First-principles data

Q: What does DD-PBE0 on HSE06 geometries give for interstitial Au in β-Si3N4 in P63/m (charge 0, spin 1/2, about C3h symmetry, nucleus: N with 3 Si at 1.74 to 1.75 Å, 2.88 Å from the atom with the most spin, mean of 6 alike)?
A: The isotropic ¹⁴N hyperfine coupling a is 4.75 MHz, the axial ¹⁴N hyperfine coupling b (A∥ = a + 2b) is 1.44 MHz, the quadrupole coupling eQVzz/h of ¹⁴N is -2.32 MHz and the net spin on the atom (in its Voronoi cell) is 0.032 electrons.